Computed values

## SrTiN2 (P4/nmm)
revTPSS results
volume per atom: 15 Å³/atom